Calculated properties

crystal & space group & system & functional & remark & Fermi contact hyperfine parameter a of ¹¹⁵In [MHz] & ¹¹⁵In dipolar hyperfine coupling T (A∥ = A_iso + 2T) [MHz] \\
\hline
cubic In2O3 & - & point defect Mn(In), charge 0, spin 2, on the In site with 6 O at a mean 2.19 Å, about C2 symmetry, nucleus: In with 6 O at 2.13 to 2.28 Å, 3.77 Å from the atom with the most spin, mean of 2 alike & r²SCAN on HSE06 geometries & the isotropic part lacks core polarization & 12.8 & 0.65 \\
indium phosphide (InP) & - & V(P)–V(In), charge +1, spin 1/2, about Cs symmetry, nucleus: In with 4 P at 2.54 to 2.57 Å, 2.56 Å from the atom with the most spin & HSE06 & the isotropic part lacks core polarization & -102 & -1.84 \\
monoclinic indium gallium zinc oxide (InGaZnO4) & P2/m & F(i)–Al(Ga), Ga and Zn ordered in rows, charge +2, spin 3/2, about C1 symmetry, nucleus: In with 6 O at 2.13 to 2.27 Å, 3.31 Å from the atom with the most spin & HSE06 & the isotropic part lacks core polarization & -5.99 & -0.10 \\